DFT results

AuNi4Sc in F-43m, No. 216, Zn dopant on a Ni site, 6.25% Zn-doped by DFT-r2SCAN → electronic density of states near the Fermi level (within about 0.4 eV) 0.895 states/eV per atom
CGeHfZr in P-6m2, No. 187 by DFT-r2SCAN → electronic density of states near the Fermi level (within about 0.4 eV) 0.356 states/eV per atom
Y2Sc2GaN5 in R-3m, In substituting for Sc, 1 in 6 by DFT-PBEsol → computed max. energy gap near EF 0.508 eV, computed gap between the highest occupied and lowest unoccupied levels 0.508 eV
GeNbTi(10-10) surface in P-62m, No. 189, 5.9-Å-thick slab by DFT-r2SCAN → surface energy per unit area 2.5 J/m²